Computed values

Q: What does HSE06 hybrid DFT give for orthorhombic CsBaI3 (Cmcm)?
A: The mean atomic volume is 53.9 Å³ per atom.

Q: What does DFT (PBEsol) give for hexagonal KSrCO3F (P-6m2) ((0001) plane strained biaxially by -2%)?
A: The ε(0) is 9.8.